With HSE12, we obtain for Mg substituting for Zn (next to 3 In and 6 Sc) in ScZnIn in P31m (1 in 9) a near-Fermi-level density of states (DOS, window half-width ≈ 0.4 eV) of 0.454 states/eV per atom. Calculations on the Bi_Ta defect (next to 4 Ta and 12 V) in HfTa3V8 in P3m1 (doped with 16.7% bismuth) with r2SCAN+D3(BJ) yield a near-Fermi-level density of states (DOS, window half-width ≈ 0.4 eV) of 1.129 states/eV per atom. With MN15-L, we obtain for a neutral La vacancy in La2Pd2In in P4/mbm (30-atom cell) a near-Fermi-level density of states (DOS, window half-width ≈ 0.4 eV) of 0.665 states/eV per atom. Calculations on the Mn_V defect in Zr2VCN2 in P3m1 (substitution level 1/4) with v2-sregTM yield a near-Fermi-level density of states (DOS, window half-width ≈ 0.4 eV) of 0.302 states/eV per atom, a spin polarization ratio near the Fermi energy of 0.04 %, a total spin moment per cell of 4.15 μB and a maximum local spin moment of 2.514 μB. Calculations on the V_Ti^0 defect (site 4 of 5) in Zr2Ti6Si7Ge in Cm (32-atom simulation cell) with DFT-PBEsol yield a near-Fermi-level density of states (DOS, window half-width ≈ 0.4 eV) of 0.457 states/eV per atom. With DFT (LDA), we obtain for CoAlGe in P4/nmm a near-Fermi-level density of states (DOS, window half-width ≈ 0.4 eV) of 0.587 states/eV per atom, a maximum local spin moment of 0.001 μB and a spin polarization ratio near the Fermi energy of 8.68 %. Calculations on the Pd_Pt^0 defect in PtPd3Cu3 in R-3 (28-atom simulation cell) with DFT-PBEsol yield a near-Fermi-level density of states (DOS, window half-width ≈ 0.4 eV) of 0.938 states/eV per atom. Calculations on Cr substituting for Mo (6-fold site) in HfMoCN in P31m (11.1% Cr) with r2SCAN+rVV10 yield a near-Fermi-level density of states (DOS, window half-width ≈ 0.4 eV) of 0.415 states/eV per atom. Calculations on the V_Rh^0 defect (site 2 of 2) in WMoRh2 in Pmm2 (32-atom simulation cell) with DFT-HSE06 yield a near-Fermi-level density of states (DOS, window half-width ≈ 0.4 eV) of 0.634 states/eV per atom. Calculations on Ru2PtGa4 in I4/mmm with WC yield a near-Fermi-level density of states (DOS, window half-width ≈ 0.4 eV) of 0.422 states/eV per atom. Calculations on the Nb_V defect in C15 Laves phase TaV2 (substitution level 1/16) with DFT (LDA) yield a near-Fermi-level density of states (DOS, window half-width ≈ 0.4 eV) of 1.238 states/eV per atom. Calculations on the Cd_Ga defect (12-fold site) in CaPtGa5 in P4/mmm (substitution level 1/20) with r2SCAN+SOC yield a near-Fermi-level density of states (DOS, window half-width ≈ 0.4 eV) of 0.286 states/eV per atom. Calculations on a neutral Ta vacancy in Zr2TaSe5Te in P1 (36-atom cell) with r2SCAN+rVV10 yield a near-Fermi-level density of states (DOS, window half-width ≈ 0.4 eV) of 0.197 states/eV per atom. With DFT-PBEsol, we obtain for La2Co3RuGe4 in P-4m2 a near-Fermi-level density of states (DOS, window half-width ≈ 0.4 eV) of 0.681 states/eV per atom, a spin polarization ratio near the Fermi energy of 10.80 % and a maximum local spin moment of 0.521 μB. With DFT-HSE06, we obtain for CaAuIn in Pnma a near-Fermi-level density of states (DOS, window half-width ≈ 0.4 eV) of 0.359 states/eV per atom. With OFR2, we obtain for the Zr_Hf defect (12-fold site) in Hf6VAs2 in P31m (substitution level 1/18) a near-Fermi-level density of states (DOS, window half-width ≈ 0.4 eV) of 0.767 states/eV per atom.